Simulation summary

We ran DFT (r2SCAN) on thallium(I) orthovanadate (Tl<sub>3</sub>VO<sub>4</sub>) (space group Imm2) and found that its longest center-to-vertex distance in the V coordination polyhedron is 1.730 Å.
When VLiMgO<sub>4</sub> (space group Cmcm) (under 5 GPa pressure) is calculated with hybrid DFT (HSE06), the longest center-to-vertex distance in the V coordination polyhedron is 1.728 Å and the volumetric strain is -4.295 %.
We ran DFT (r2SCAN) on VPd2 (space group Immm) (-1.6% uniaxial strain along [001]) and found that its longest center-to-vertex distance in the V coordination polyhedron is 2.735 Å and its average transverse strain is 0.547 %.
When PtVGe (space group P2<sub>1</sub>/m) ((100)-plane biaxial strain: +4.5%) is calculated with DFT (r2SCAN), the longest center-to-vertex distance in the V coordination polyhedron is 3.001 Å and the strain perpendicular to the (100) plane is -5.114 %.
We ran DFT (r2SCAN) on RuV<sub>5</sub> (space group Cmmm) and found that its longest center-to-vertex distance in the V coordination polyhedron is 3.010 Å.
When VCs<sub>2</sub>I<sub>3</sub>F (space group Immm) is calculated with hybrid DFT (HSE06), the longest center-to-vertex distance in the V coordination polyhedron is 2.153 Å.
When YVS4 (space group P-1) (at 1 GPa) is calculated with HSE06+D3, the longest center-to-vertex distance in the V coordination polyhedron is 2.152 Å and the volumetric strain is -5.436 %.
When VCrB2 (space group Amm2) (at 5 GPa) is calculated with DFT (r2SCAN), the longest center-to-vertex distance in the V coordination polyhedron is 2.261 Å and the volumetric strain is -1.593 %.